DFT results

- MgCuSSe in Pmm2, no. 25: PBE crystal density 3.736 g/cm3, mean NN distance 2.364 angstrom, length of lattice vector a 3.863 angstrom, unit-cell parameter b 3.927 angstrom, lattice parameter c 5.827 angstrom, mean distance between the copper site and the 4 closest atoms 2.361 angstrom
- ordered AgIn0.5Ga0.5O2 in P2/m, no. 10: PBEsol crystal density 7.275 g/cm3, mean NN distance 2.041 angstrom, length of lattice vector a 5.450 angstrom, unit-cell parameter b 3.130 angstrom, lattice parameter c 6.483 angstrom, conventional unit-cell parameter β 106.6 deg
- ordered Zn0.5Cd0.5In2Se4 in C2, no. 5: r2SCAN crystal density 5.298 g/cm3, mean NN distance 2.563 angstrom, length of lattice vector a 8.246 angstrom, unit-cell parameter b 11.68 angstrom, lattice parameter c 8.255 angstrom, conventional unit-cell parameter β 90.02 deg
- ordered In0.5Al0.5As in Pmn2_1, no. 31: r2SCAN crystal density 4.753 g/cm3, mean NN distance 2.495 angstrom, length of lattice vector a 4.157 angstrom, unit-cell parameter b 8.337 angstrom, lattice parameter c 5.880 angstrom, mean distance between the indium site and the 4 closest atoms 2.629 angstrom
- PtHgSeTe in P4/mmm, no. 123: r2SCAN crystal density 11.16 g/cm3, mean NN distance 2.805 angstrom, length of lattice vector a 3.966 angstrom, lattice parameter c 5.697 angstrom, mean distance between the mercury site and the 6 closest atoms 2.819 angstrom
- MgLaAlO4 in I4mm, no. 107: PBE crystal density 4.885 g/cm3, mean NN distance 1.892 angstrom, length of lattice vector a 3.867 angstrom, lattice parameter c 11.55 angstrom, mean distance between the aluminum site and the 5 closest atoms 2.208 angstrom
- ordered Ta0.25Nb0.75N in C2, no. 5, C2 order with 38% unlike pairs: PBEsol crystal density 10.05 g/cm3, mean NN distance 2.209 angstrom, length of lattice vector a 10.49 angstrom, unit-cell parameter b 5.079 angstrom, lattice parameter c 6.428 angstrom, conventional unit-cell parameter β 95.92 deg
- TaVS5 in P2/m, no. 10: PBEsol crystal density 4.742 g/cm3, mean NN distance 2.274 angstrom, length of lattice vector a 4.406 angstrom, unit-cell parameter b 4.641 angstrom, lattice parameter c 13.43 angstrom, conventional unit-cell parameter β 90.37 deg